Calculated properties

hexagonal SSeZr in P6$_{3}$mc by rev-vdW-DF2 -> ΔE relative to P3m1 6.03 meV per atom